DFT results

Formula & Symmetry & Method & Mean atomic volume [Å3/atom] \\
\hline
Ni2SnGe & Pmmn & DFT (r2SCAN) & 15.3 \\
Ca3N2 & C2/m & DFT (r2SCAN) & 18.9 \\
chalcopyrite CuGaTe2 & I-42d & r2SCAN+rVV10 & 26.9 \\
monoclinic Mn3Pd5CuPb & C2/m & DFT (r2SCAN) & 15.4 \\